gamma-Si3N4 (Fd-3m); PBE; energy relative to the P31c structure 147.0 meV/atom
HfWO4 (P21/c), -1% uniaxial strain along [010]; MACE-MPA-0 (machine-learned potential); energy relative to the unstrained cell 0.320 meV/atom; uniaxial stress, positive in tension -0.846 GPa